DFT results

HSE06 gives Si-Y-O-N glass (cation ratio Si:Y = 85:15, N/(N+O) = 0.26) (remark: a learned potential made the glass) a calculated band gap including tail states of 4.661 eV.
HSE06 predicts that Si₀.₅₈Al₀.₄₂Ox glass (remark: a learned potential made the glass) has a calculated band gap including tail states of 5.762 eV.
HSE06 gives SiMgOx glass (Si:Mg = 94:6) (remark: a learned potential made the glass) a calculated band gap including tail states of 6.105 eV.
HSE06 gives Si-Sr-O-N glass (cation ratio Si:Sr = 69:31, N/(N+O) = 0.35) (remark: a learned potential made the glass) a calculated band gap including tail states of 4.236 eV.
HSE06 gives amorphous Si84Ti10Sc6 oxynitride with 10% N (remark: a learned potential made the glass) a calculated band gap including tail states of 3.740 eV.
HSE06 predicts that Al₀.₇₁Si₀.₂Ti₀.₀₉Ox glass (remark: a learned potential made the glass) has a calculated band gap including tail states of 4.874 eV.
r²SCAN predicts that Si₀.₃₆Al₀.₂₇La₀.₂Y₀.₁₇Ox glass (remark: a learned potential made the glass) has a calculated band gap including tail states of 4.478 eV.
HSE06 predicts that Si-Y-O-N glass (cation ratio Si:Y = 88:12, N/(N+O) = 0.14) (remark: a learned potential made the glass) has a calculated band gap including tail states of 4.454 eV.
HSE06 gives Al₀.₅₂Ta₀.₃₅Si₀.₀₈Ti₀.₀₅Ox glass (remark: a learned potential made the glass) a calculated band gap including tail states of 4.794 eV.
r²SCAN predicts that Si-Ta-O-N glass (cation ratio Si:Ta = 57:43, N/(N+O) = 0.35) (remark: a learned potential made the glass) has a calculated band gap including tail states of 2.779 eV.
HSE06 gives SiAlOx glass (Si:Al = 76:24) (remark: a learned potential made the glass) a calculated band gap including tail states of 5.851 eV.
HSE06 predicts that Si₀.₅₅Y₀.₃₇Mg₀.₀₈Ox glass (remark: a learned potential made the glass) has a calculated band gap including tail states of 5.672 eV.
HSE06 predicts that Si-Al-Ta-O-N glass (cation ratio Si:Al:Ta = 41:33:26, N/(N+O) = 0.07) (remark: a learned potential made the glass) has a calculated band gap including tail states of 4.322 eV.
HSE06 predicts that Al-Si-O-N glass (cation ratio Al:Si = 57:43, N/(N+O) = 0.39) (remark: a learned potential made the glass) has a calculated band gap including tail states of 4.095 eV.
r²SCAN predicts that Si₀.₆₇Sr₀.₂₄Al₀.₀₉Ox glass (remark: a learned potential made the glass) has a calculated band gap including tail states of 4.519 eV.
r²SCAN predicts that Al₀.₆₉Si₀.₁₈Sc₀.₁₃Ox glass (remark: a learned potential made the glass) has a calculated band gap including tail states of 4.338 eV.
r²SCAN predicts that Al-Si-O-N glass (cation ratio Al:Si = 63:37, N/(N+O) = 0.37) (remark: a learned potential made the glass) has a calculated band gap including tail states of 3.339 eV.
HSE06 gives Si₀.₅₅Ta₀.₄₅Ox glass (remark: a learned potential made the glass) a calculated band gap including tail states of 5.136 eV.
HSE06 gives amorphous Si66Y34 oxynitride with 18% N (remark: a learned potential made the glass) a calculated band gap including tail states of 4.859 eV.
HSE06 predicts that Si-Mg-O-N glass (cation ratio Si:Mg = 70:30, N/(N+O) = 0.24) (remark: a learned potential made the glass) has a calculated band gap including tail states of 4.458 eV.
HSE06 gives gallium-oxygen glass (40 at.% Ga and 60 at.% O) (remark: a learned potential made the glass) a calculated band gap including tail states of 3.75 eV.
HSE06 gives SiAlOx glass (Si:Al = 87:13) (remark: a learned potential made the glass) a calculated band gap including tail states of 6.171 eV.
HSE06 predicts that Si₀.₆₆Y₀.₂₆Ti₀.₀₈Ox glass (remark: a learned potential made the glass) has a calculated band gap including tail states of 5.020 eV.
HSE06 predicts that Si-Al-O-N glass (cation ratio Si:Al = 72:28, N/(N+O) = 0.13) (remark: a learned potential made the glass) has a calculated band gap including tail states of 5.137 eV.
HSE06 predicts that Si-Sr-Sc-Ti-O-N glass (cation ratio Si:Sr:Sc:Ti = 51:23:20:6, N/(N+O) = 0.14) (remark: a learned potential made the glass) has a calculated band gap including tail states of 4.399 eV.
HSE06 predicts that Si-Mg-O-N glass (cation ratio Si:Mg = 55:45, N/(N+O) = 0.32) (remark: a learned potential made the glass) has a calculated band gap including tail states of 4.282 eV.
r²SCAN predicts that Si₀.₄₉Al₀.₂₇Sc₀.₁₅Ti₀.₀₉Ox glass (remark: a learned potential made the glass) has a calculated band gap including tail states of 3.293 eV.
r²SCAN predicts that amorphous Si58Sr23Ta19 oxide (remark: a learned potential made the glass) has a calculated band gap including tail states of 4.094 eV.
HSE06 predicts that Si-Al-O-N glass (cation ratio Si:Al = 61:39, N/(N+O) = 0.28) (remark: a learned potential made the glass) has a calculated band gap including tail states of 4.704 eV.
HSE06 predicts that Si₀.₄₂Mg₀.₃₂Ta₀.₂₆Ox glass (remark: a learned potential made the glass) has a calculated band gap including tail states of 5.132 eV.
HSE06 gives Si₀.₅₉Ta₀.₄₁Ox glass (remark: a learned potential made the glass) a calculated band gap including tail states of 5.139 eV.
HSE06 gives amorphous Si69Al18Sc13 oxynitride with 34% N (remark: a learned potential made the glass) a calculated band gap including tail states of 4.392 eV.